compound  space group  system  theory  calculated smallest direct gap [eV]
In4AlPAs4  Imm2  at p = 3 GPa  MS-PBEl  0.699
CdInPTe  R3m  -  r2SCANh  0.678